{"formula": "RuSn", "sg": "Pm-3m", "case": "(110) surface, 18.1 Å film", "xc": "DFT-r2SCAN", "mean distance to the nearest neighbour [Å]": 2.718, "distance between the film's outermost nuclei [Å]": 16.20, "shortest distance between two atoms [Å]": 2.635}
{"formula": "CsCl-type ScPt (110) surface", "case": "9.2 Å thick layer", "xc": "DFT-r2SCAN", "mean distance to the nearest neighbour [Å]": 2.749, "distance between the film's outermost nuclei [Å]": 6.997, "shortest distance between two atoms [Å]": 2.671}
{"formula": "CuAu-type LiBi (110) surface", "case": "16.5 Å thick layer", "xc": "DFT-PBEsol", "mean distance to the nearest neighbour [Å]": 3.074, "distance between the film's outermost nuclei [Å]": 13.89, "shortest distance between two atoms [Å]": 3.013}
{"formula": "orthorhombic Mg1 Pd2 (001) surface", "sg": "Pnma", "case": "12.2 Å thick layer", "xc": "DFT-r2SCAN", "mean distance to the nearest neighbour [Å]": 2.646, "distance between the film's outermost nuclei [Å]": 10.67, "shortest distance between two atoms [Å]": 2.551}